Computed values

O-terminated diamond(001) covered by HfIr3 was studied in r2SCAN with HSE06 band edges (remark: this method failed its lab check), where its n-type barrier height equals 3.11 eV and its p-type barrier height equals 2.19 eV.